DFT results

[r2SCAN] Ag2ZnO2 (P41212): magnetization M = 0.0 μB/atom